{"compound": "LaTiSbO₆(2-1-12) slab", "space_group": "P312, no. 149", "system": "against: Si", "method": "band alignment (HSE06, as a correction to r²SCAN+rVV10)", "HSE06 electron injection barrier from Si [eV]": 0.70, "energy barrier for hole transfer from silicon calculated with the HSE06 hybrid functional [eV]": 2.88, "min(CBO, VBO) vs. Si (HSE06) [eV]": 0.70}